Computed values

crystal & space group & system & functional & result \\
\hline
Cu$_3$AsTe$_4$ & Pmn2$_1$ & - & HISS & density of states within about 0.4 eV of the Fermi energy 0.163 states/eV per atom \\
Sc2In3 & P4/m & (100) surface, 10.6 Å film & DFT (PBEsol) & vacuum work function 3.85 eV \\